Simulation summary

We ran HSE06 on r2SCAN geometries on an O atom (bonded to 1 Ga and 2 Zn; 3.81 Å from the defect) at interstitial H (charge -1; as a hydroxyl; nearest metals Zn at 2.5 Å, In at 2.6 Å, Zn at 2.6 Å, In at 3.0 Å and Zn at 3.0 Å) in amorphous InGaZnO4 of low density (4.75 g/cm³) (remark: such values missed their lab check; a learned potential made the glass; it may ionize in a larger cell; metals trap two of the electrons, and in HSE06 such forms are almost never as stable as charge +1) and found that its quadrupole coupling C_Q of ¹⁷O is 5.42 MHz.